Computed values

Within HSE, a (100) slab of barium thioaluminate (BaAl2S4) in I422 (3.8 Å film) is found to have a surface energy of 0.24 J/m2. A (001) slab of Ta10W in C2/m (12.3 Å film) was studied in r²SCAN+D3(BJ)-ATM (remark: doubtful: it includes the strain energy of another functional's geometry), where its surface energy equals 3.23 J/m2. A (110) slab of CrIr5 in P4/mmm (7.6 Å film) was studied in GGA-PBEsol, where its surface energy equals 3.40 J/m2. Within r²SCAN+SOC, a (311) slab of L12 VIr3 (6.9 Å film) (remark: doubtful: it includes the strain energy of another functional's geometry) is found to have a surface energy of 3.41 J/m2.